| formula | space group | case | theory | remark | result |
|---|---|---|---|---|---|
| MnPbBaO₄ | I4mm | - | mBJ | - | computed band gap 0.60 eV |
| NiCr₄InSe₈ | F-43m | +0.75% uniaxial strain along [001] | MACE-MPA-0 (machine-learned potential) | - | V/N 21.3 Å³/atom |
| niobium trisulphide-I | - | +3% shear strain between [100] and [010] | HSE06+D3 | - | average nearest-neighbor distance 2.230 angstrom; shortest Nb–neighbor distance in the first coordination shell 2.432 angstrom; distance from niobium to the furthest atom in its first coordination sphere 2.654 angstrom |
| InCdRbI₄Br₂ | C2 | -0.75% biaxial strain in the (001) plane | HSE06 | - | computed E_g^dir 3.061 eV; E_strain 0.586 meV atom⁻¹; mean in-plane stress (negative in compression) -0.209 GPa |
| C₄H₆N₂S₂Sn | Pmmn | - | r2SCAN+rVV10+SOC | - | formation enthalpy -0.05 eV per atom |
| AlKTe₂ | I4/mcm | - | PBEsol+D3 | doubtful: it includes the strain energy of another functional's geometry | ΔE (vs. C2/c phase) -48.16 meV atom⁻¹ |
| V5Co | Cmmm | +0.75% biaxial strain in the (001) plane | MEAM (force field) | - | E_strain 1.073 meV atom⁻¹; mean in-plane stress (negative in compression) 1.715 GPa |
| CoPtO₂ | R-3m | +3% uniaxial strain along [0001], other dimensions held | AM05 | - | D(E) averaged from about 0.2 eV below to about 0.2 eV above E_F 0.298 states/eV per atom; average Fermi velocity 4.408 10⁵ m/s; E_strain 17.72 meV atom⁻¹; axial stress under uniaxial loading (tensile positive) 17.48 GPa |
| Li2GeCl4 | I4/mmm | - | HSE06 | - | computed band gap 1.96 eV |
| AgCuCo₆ | Pmm2 | at 7.5 GPa | r²SCAN | - | distance from cobalt to the furthest atom in its first coordination sphere 2.737 angstrom; change in cell volume -3.759 % |
| rorisite (CaFCl) | P4/nmm | -1.2% biaxial strain in the (001) plane | HSE06 | - | frequency of the lowest Γ-point optical mode (negative values denote imaginary frequencies) 137.9 cm⁻¹ |
| Ni₃CoBaO₈ | R-3m | - | PBEsol | - | V/N 12.9 Å³/atom |
| Pb₃Ge₅Se₂Te₆ | Cm | - | sX-LDA | - | computed band gap 0.61 eV |
| HgRb₂Cs₂Sb₂ | R-3m | +2% biaxial strain in the (0001) plane, other dimensions held | PBEsol | - | electron effective mass m* 0.26 m_e |
| C₅H₈N₄O₄ | Cc | - | r2SCAN+D3(BJ) | - | electron effective mass m* 4.16 m_e |
| Sc3IrGaAl2SnGe | Ima2 | - | HSE06 | - | computed band gap 0.00 eV |